Computed values

## monoclinic Al6N5P (Cm, No. 8)
DFT-PBE results
shortest distance from P to its first shell of neighbours: 2.194 Å
longest distance from P to its first shell of neighbours: 2.249 Å

## orthorhombic Mo2TiNbN4 (Pmmm, No. 47)
AM05 results
formation energy: -1.02 eV/atom

## WC-type niobium nitride, (0001) plane strained biaxially by +2.25%
DFT (LDA) results
lowest optical phonon at the zone centre (negative if imaginary): 512.6 cm⁻¹

## rhombohedral InGaAl2Se6 (R3, No. 146), +1% [11-20] uniaxial strain
DFT-PBEsol results
energy relative to the unstrained cell: 0.540 meV/atom
uniaxial stress, positive in tension: 0.866 GPa

## trigonal Ti2MoCN2 (P3m1, No. 156)
LAK results
density of states within about 0.2 eV of the Fermi level: 0.426 states/eV per atom

## In2AlN2Sb (P3m1)
LAK results
remark: doubtful
density of states within about 0.2 eV of the Fermi level: 0.205 states/eV per atom

## cubic In4As3N (P-43m, No. 215)
rVV10 results
formation energy: -0.02 eV/atom

## triclinic Na5H7Se4O18 (P-1, No. 2), (010) plane strained biaxially by -1.2%
DFT (r2SCAN) results
longest distance from Na to its first shell of neighbours: 2.923 Å
strain normal to the (010) plane: 0.877 %

## orthorhombic Sn2S3Se (Imm2, No. 44), -2.4% [100] uniaxial strain
PET-OMAD-S (machine-learned potential) results
energy relative to the unstrained cell: 3.346 meV/atom
uniaxial stress, positive in tension: -1.897 GPa

## tetragonal NaMgBi (P4/nmm, No. 129)
DFT (r2SCAN) results
hole mass (harmonic mean over directions): 0.335 m_e
shear modulus (Hill average): 15.66 GPa
Young's modulus (Hill average): 39.21 GPa
elastic constant C11: 62.72 GPa
elastic constant C12: 4.80 GPa

## tetragonal Ca2ScNbO6 (P4/mmm, No. 123)
MACE-MPA-0+D3(BJ) (machine-learned potential) results
formation energy: -3.15 eV/atom

## Cd2OTe (P3m1), at 4 GPa
PBEsol+D3(BJ) results
density of states within about 0.2 eV of the Fermi level: 0.252 states/eV per atom

## LiNiGe3O8 (Pc)
PBE+U results
lattice constant a: 8.205 Å
lattice constant b: 5.074 Å
lattice constant c: 11.30 Å
β of the conventional cell: 130.0 °

## Ag2ZnSnS4 (I-42m)
DFT (r2SCAN) results
formation energy: -0.48 eV/atom

## PbSiAs2 (R3m)
revTPSS results
density of states within about 0.2 eV of the Fermi level: 0.448 states/eV per atom
mean Fermi velocity: 6.856 10⁵ m/s

## K4InTaCl12 (R-3m), -3% biaxial strain in the (0001) plane
DFT-PBEsol results
lattice constant a: 6.832 Å
lattice constant c: 35.92 Å
density: 3.010 g/cm³
mean distance to the nearest neighbour: 2.584 Å
shortest distance from Ta to its first shell of neighbours: 2.353 Å
longest distance from Ta to its first shell of neighbours: 2.353 Å

## iron(II) bromide (FeBr2), free-standing 2D crystal, with the lattice vectors of CuBr2
DFT-PBE results
remark: without LO-TO splitting
highest zone-center phonon frequency: 258 cm-1

## HfZrO4 (P21), +1.2% biaxial strain in the (001) plane
DFT-PBEsol results
energy relative to the unstrained cell: 4.040 meV/atom
mean in-plane stress, positive in tension: 5.102 GPa

## LiZn (P4/mmm)
DFT (LDA) results
lowest optical phonon at the zone centre (negative if imaginary): 373.2 cm⁻¹

## β′-AgZn (Pm-3m, No. 221)
DFT (LDA) results
density of states within about 0.2 eV of the Fermi level: 0.236 states/eV per atom
mean Fermi velocity: 14.84 10⁵ m/s

## Nb4P2O (P-6m2), at 4 GPa
DFT-PBEsol results
change in volume: -1.902 %

## monoclinic KFeTe2 (C2/c, No. 15), (010) plane strained biaxially by -1.5%
DFT-PBE results
largest spin moment on one atom: 2.850 μB
energy relative to the unstrained cell: 1.806 meV/atom
mean in-plane stress, positive in tension: -0.594 GPa

## MnZnF4 (I41/a)
DFT-PBE results
remark: not the ground state
largest spin moment on one atom: 4.597 μB

## monoclinic Ni4Ag3In3 (P2/m, No. 10)
MACE-MPA-0 (machine-learned potential) results
formation energy: 0.05 eV/atom